Calculated properties

EAM (force field) predicts that tetragonal Co-Pt-Ni compound CoPt4Ni (#123) (+0.75% uniaxial strain parallel to [100]) (remark: without LO-TO splitting) has an ω_max(Γ) of 237 cm-1.
HSE06+D3(BJ) predicts that rhombohedral CAl4Cl6O (#160) has a calculated bandgap of 3.34 eV.
PBEsol gives Nd2Ni2Ga (Immm) a formation energy of -0.48 eV atom⁻¹.
r²SCAN gives monoclinic Cs2K2Cd4As3P (#8) a density of 4.553 g/cm^3, an average distance from each atom to its closest neighbor of 2.972 Å, an a of 22.99 Å, a cell parameter along the b axis of 4.524 Å, a lattice parameter c of 7.829 Å and an angle β between the conventional lattice vectors a and c of 109.9 degrees.
PBEsol predicts that MgCdCa2O4 (R3m) has a hole effective mass (harmonic mean over directions) of 1.067 m₀.
PBEsol gives monoclinic Mg3ZnS3Te (#6) a lowest Γ-point phonon frequency excluding acoustic modes (imaginary reported as negative) of 56.23 cm-1, an average ε∞ of 5.140 and a directionally averaged long-wavelength refractive index of 2.267.
LDA+U predicts that monoclinic Co2P2SeS (#4) has a K0 of 173 GPa.
r²SCAN gives RuAg (Pmma) a density of 11.11 g/cm^3, an average distance from each atom to its closest neighbor of 2.547 Å, an a of 4.373 Å, a cell parameter along the b axis of 2.693 Å, a lattice parameter c of 5.307 Å and a ⟨dNN⟩ (Ag site, 12-fold coordination) of 2.846 Å.
HSE06+D3(BJ) gives orthorhombic LaYO2BrI (#44) a calculated bandgap of 4.70 eV.
r²SCAN predicts that trigonal GaAl5SbAs5 (#156) (-3% biaxial strain parallel to (0001)) (remark: without LO-TO splitting) has an ω_max(Γ) of 405 cm-1.
AM05 gives W2CoRh (Pmm2) an electronic DOS in a window of about ±0.2 eV centered on the Fermi energy of 0.791 states/eV per atom and an average Fermi velocity of 4.391 10⁵ m/s.
r²SCAN gives triclinic BeAlGaTe3Se (#1) (remark: doubtful) an electron effective mass m* of 0.37 m₀.
LDA predicts that monoclinic Zn3Si2GeP6 (#5) has a calculated bandgap of 0.55 eV.
MACE-MPA-0 (machine-learned potential) predicts that tetragonal strontium dioxide (#136) has a ΔE relative to C2/c of 68.89 meV atom⁻¹.
r²SCAN gives monoclinic yttrium indium gallium nitride (Y4InGaN6) (#10) (remark: doubtful) an electron effective mass m* of 0.40 m₀.
r²SCAN+D4 predicts that RbH (P63/mmc) (remark: without LO-TO splitting) has an ω_max(Γ) of 800 cm-1.
PBEsol predicts that hexagonal Au-Pd compound Au3Pd (#194) has an electronic DOS in a window of about ±0.2 eV centered on the Fermi energy of 0.316 states/eV per atom.
HSE06 gives monoclinic strontium gold bismuth oxide (Sr2AuBiO6) (#12) (+1.6% biaxial strain parallel to (010), zero out-of-plane strain) a calculated bandgap of 2.81 eV.
r²SCAN gives tetragonal SrZrO2S (#99) a formation energy of -3.17 eV atom⁻¹.
r²SCAN gives Ba2CaTe3 (P-3m1) a cell volume per atom of 40.0 Å³ per atom.
LDA predicts that orthorhombic caesium peroxide (#71) has a calculated Eg^dir of 1.740 eV.
r²SCAN predicts that monoclinic indium titanium fluoride (In2TiF6) (#12) (strained +3% in shear between [001] and [010]) (remark: doubtful: it relaxed to a cell whose proportions differ from the given one's by over 8%) has a calculated Eg^dir of 1.853 eV.
N12 predicts that cubic Sr-Ti-Ir-In compound SrTiIrIn (#216) (remark: doubtful: the cell is unstable against strain in DFT) has a G_Hill of 15.12 GPa, a VRH-averaged elastic modulus E of 43.26 GPa, a C11 of 141.7 GPa, a C12 of 85.90 GPa, a C44 of 9.77 GPa and a Poisson's ratio (Voigt–Reuss–Hill average) of 0.431.
r²SCAN predicts that Zr3TiSe2Te6 (P2/m) (+1% biaxial strain in the (001) plane) has an electronic DOS in a window of about ±0.4 eV centered on the Fermi energy of 0.298 states/eV per atom.